CuO in P42/mmc / DFT (PBEsol) / lowest q = 0 optical phonon frequency ν_opt (minus sign if imaginary) 175.9 1/cm